Computed values

The reaction O-H* + AlEt3 → O-AlEt2* + C2H6 (AlEt3 = triethylaluminium) at a full inhibitor layer of (dimethylamino)trimethylsilane (bound by SiMe3(NMe2) + H* → SiC3H9* + C2H7N; 0.7 per nm²) on methylated a-SiO2 representing SiOCH, with surface densities of 2.8 nm⁻² for Si-CH3 and 1.4 nm⁻² for OH (1.45 nm² cell, gas at 10 Pa) was studied in transition-state theory on r²SCAN+rVV10 (remark: not checked against measurements; one patch of a glass that a learned potential made; the slab may have a lower form; with estimated vibrations), where its common logarithm of k_des in s⁻¹ for the volatile product at 250 °C equals 12.9 and its log10 of the reaction probability per surface collision at 250 °C equals -10.9.